formula  space group  case  method  remark  result
BaIrCu  C2/m  -  DFT-PBEsol  -  Debye temperature (elastic) 194.2 K
V4C3  Cmmm  neutral Vac_C defect (site 2 of 2), simulation box of 28 atoms  DFT-HSE06  -  density of states within about 0.4 eV of the Fermi energy 0.469 states/eV per atom
FeSrO6I  P312  -  DFT-HSE06  not the ground state  computed band-gap energy 3.12 eV
ordered In0.5Ga0.125Al0.375N  Pm  -  DFT-HSE06  -  computed largest energy gap near the Fermi level 2.128 eV; computed energy separation between the highest filled and lowest empty states 2.128 eV
Sn2Sb2STe4  P-3m1  -  DFT-PBEsol  -  computed energy separation between the highest filled and lowest empty states 0.107 eV
FeMn  P-3m1  -  PBEsol+SOC  -  computed band-gap energy 0.00 eV
PtSi2  Pnnm  -  DFT-PBEsol  -  cell volume per atom 15.8 Å3/atom
InBiTe  Pnma  (010) surface, 8.9 Å film  DFT-r2SCAN  -  avg. NN distance rNN 2.825 angstrom; slab thickness between the outermost nuclei 6.759 angstrom; min. internuclear distance 2.767 angstrom